Computed values

r²SCAN+rVV10 predicts that BiScTe3 [R3m, No. 160] has a lattice thermal conductivity in its best direction at 300 K by the Boltzmann equation in r2SCAN of 3.03 W/(m K).
r²SCAN+rVV10 gives ScSe5 [Cmcm, No. 63] a magnetic moment of 0.00 μB per atom.
r²SCAN+rVV10 gives Mo2RuTe4 [P-1, No. 2] a computed band gap of 0.16 eV.
DFT-r2SCAN gives a (110) slab of FePaSb [F-43m, No. 216] a surface energy of 0.82 J/m².
DFT-r2SCAN predicts that NRhRuY4Zr [I4mm, No. 107] has a volume of 20.6 Å³ per atom.
DFT-r2SCAN predicts that Cu3GaSe4 [Pmn2_1, No. 31] has a shear modulus of 20 GPa and a Young's modulus of 56 GPa.
DFT-r2SCAN gives LaNb2O6 [Pnma] (remark: only rough, in a semimetal) a ratio of the second-greatest to the greatest of the three principal plasma energies of 0.24.
DFT-r2SCAN gives a (0001) slab of Be2C3Ti2 [R-3m, No. 166] a work function of 3.88 eV.
DFT-r2SCAN gives a (001) slab of BGa7N8 [Cm, No. 8] a surface energy of 1.56 J/m².
DFT-r2SCAN predicts that a (120) slab of ordered Ge0.75Si0.25O2 [P-4, No. 81] (remark: may be polar) has a surface energy of 1.30 J/m².
r²SCAN+U gives Mn3O8Ta2 [C2/c, No. 15] a bulk modulus of 142 GPa.
DFT-r2SCAN predicts that Pd7Zn8 [Immm] has a magnetic moment of 0.00 μB per atom.